Compound, Space group, Theory, Result
Cu2MgSiSe3S, Cm, r2SCAN meta-GGA, number of 3d electrons per copper atom in filled states 9.8; occupied Cu 3d band centre relative to the VBM -1.70 eV; number of 3p electrons per silicon atom in filled states 2.2; number of 4p electrons per selenium atom in filled states 4.9; occupied Se 4p band centre relative to the VBM -3.65 eV; number of 3p electrons per sulfur atom in filled states 4.9
Li2NpPuN4, I-4m2, r2SCAN meta-GGA, Bader partial charge averaged over Li sites 0.88 e; Bader partial charge averaged over Np sites 2.32 e; Bader partial charge averaged over Pu sites 2.10 e; Bader partial charge averaged over N sites -1.55 e
KHSi₂O₅, #62, r2SCAN meta-GGA, bulk modulus K 38 GPa
Mg₃Ir₂ZnSi₂, #156, r2SCAN meta-GGA, volume 16.0 Å^3/atom
Cs2PbAs2S6, P-3m1, r²SCAN+rVV10, plasma energy ħω_p 0.41 eV; root-mean-square Fermi velocity 2.38 ×10⁵ m/s; ρλ 869 ×10⁻¹⁶ Ω m²; minimum unscreened plasma frequency 0.19 eV; maximum plasma frequency 0.48 eV; resistivity–mean free path product along the best axis 630 ×10⁻¹⁶ Ω m²
Ag₂Mn₃(P₂O₇)₂, #2, r²SCAN+U, m_e* at 17° from b 0.59 m_e; electron effective mass at 18° from the normal to the bc plane 0.63 m_e; effective electron mass along c* 6.7 m_e
Ca₂MgAgN, #123, r2SCAN meta-GGA, enthalpy of formation -0.55 eV per atom
Na₆PbI₈, #225, r²SCAN+rVV10, electron effective mass m_n* (density of states) 1.4 m_e; effective density of states in the conduction band at 300 K 4.2e+19 per cm³; energy distance from the lowest conduction band to the next 0.56 eV; hole effective mass 1.8 m_e; valence band DOS mass 6.5 m_e; hole effective density of states (Nv) at 300 K 4.2e+20 per cm³
Sr₂VO₃(PO₄), #8, r2SCAN meta-GGA, V quadrupolar coupling constant C_Q (absolute value) 4.14 MHz; highest NQR transition frequency for V 0.886 MHz; principal EFG component V_zz at the P site 4.85 ×10²¹ V/m²; EFG asymmetry parameter η at the P site 0.12
LaPdAu4, P-6m2, r2SCAN meta-GGA, mean atoms-in-molecules (AIM) basin volume for La 22.2 Å^3; mean atoms-in-molecules (AIM) basin volume for Pd 18.0 Å^3; mean atoms-in-molecules (AIM) basin volume for Au 20.7 Å^3
LaNi₂Al₉, #191, r2SCAN meta-GGA, imaginary dielectric function ε_2 (interband only) at 0.5 eV 91; imaginary dielectric function ε_2 (interband only) at 0.75 eV 53; imaginary dielectric function ε_2 (interband only) at 1 eV 33; imaginary dielectric function ε_2 (interband only) at 1.25 eV 34; imaginary dielectric function ε_2 (interband only) at 1.5 eV 39; imaginary dielectric function ε_2 (interband only) at 2 eV 30
copper(II) fluoride, #60, r2SCAN meta-GGA, hole effective mass along [001] 11 m_e; hole mass along the a-axis 13 m_e; hole effective mass along [010] 22 m_e